First-principles data

Ti-doped GaAs (F-43m, 6.9×10²⁰ cm⁻³, 3.12% of Ga sites substituted), neutral dopant in a -42m configuration, repeated periodically, cell clamped at the dopant-free r2SCAN lattice, SO coupling ignored / LAK on r2SCAN geometries (remark: not checked against measurements; another form is close in energy, and other methods may prefer it) / share of the conduction band edge on Ti 0.1 % / spin splitting of the conduction band edge (minority minus majority) 0.002 eV
rutile SnO2 (space group No. 136), interstitial Ag diffusion, path: the lowest for long-range travel along one line, charge +2 / HSE06 (remark: not checked against measurements) / migration barrier 0.39 eV / migration volume (positive if pressure raises the barrier) -0.4 Å³
a 2-atom Pd cluster on TiN(111), with a full layer of F in the places of the next N, lowest form found, unreacted with the surface / r2SCAN+rVV10 (remark: this method missed its lab check; rests on an intact structure that is metastable against reacting with the surface; this method wrongly makes the bulk metal magnetic; an idealized termination) / energy per atom relative to the bulk metal 3.41 eV
Si–Si bond scission in SiH3-SiH3 (Si cluster model) by aqueous HF2⁻, microsolvated by 4 extra waters, 1 mol/L etchant, associative route / ωB97M-V/C-PCM//B3LYP-D4 (remark: this method missed its lab check) / Gibbs energy barrier at 25 °C (largest rise from the reactants or any minimum reached first) 96.3 kJ/mol / log10 of the Eyring rate per bond in s⁻¹ (25 °C, 1 mol/L of etchant) -4.1
reaction Co(CO)4(g) + 2 SiH3CH3(g) → CoSi2(s) + 4 CO(g) + 2 H2(g) + 2 CH4(g) / optB88-vdW//rev-vdW-DF2 (remark: this method missed its lab check, putting depositions too far uphill) / electronic reaction energy 0.35 eV / reaction free energy with each gas at 1 bar (200 °C) -2.55 eV / reaction free energy with each gas at 1 bar (300 °C) -3.12 eV / reaction free energy with each gas at 1 bar (400 °C) -3.68 eV
4H-SiC (P63mc) with O on 6.25% of the Si sites (3.0×10²¹ cm⁻³), periodic array of neutral dopants, site beside 4 C (quasi-cubic), at the undoped r2SCAN lattice, site symmetry m, no spin-orbit coupling / HSE06 on r2SCAN geometries (remark: not checked against measurements; the structure may be peculiar to so small a cell; another form is close in energy, and other methods may prefer it) / computed gap between the doped cell's filled and empty bands (at the sampled k-points) 2.781 eV
Si(111) surface with each topmost Si atom bonded to one Br atom, etch step (*Si)3SiBr + MeOH(g) → (*Si)3Si(OCH3) + HBr(g) (MeOH replacing Br), A_cell = 1.15 nm² / r2SCAN+rVV10 (remark: its k-points omit Γ, so the gap may be too wide) / lowest unoccupied level of the slab (after the step, with any gaseous product gone, relative to vacuum) -4.19 eV
SiO2(101) (α-cristobalite, single SiOH: 4.9 nm⁻²), N atom (in C6H20N4Ta; bonded to 2 C and Ta; one of 2 alike) of the adsorbed product of the step O-Ta(NMe2)4* + NH3 → O-Ta(NH2)(NMe2)3* + HNMe2 (earlier: Ta(NMe2)5 binds at O-H and loses NMe2 as HNMe2), adsorbed at an areal density of 0.61/nm² / r2SCAN on r2SCAN+rVV10 geometries (remark: the product may have lower forms) / Bader charge of N (ground state) -1.26 e / Bader charge of N (with the core hole, counting its charge) -1.19 e / adsorbate's gain of Bader electrons with the core hole (which overstates the charge transfer) 0.14 / range of the initial-state N 1s shifts over the like atoms (highest less lowest) 0.17 eV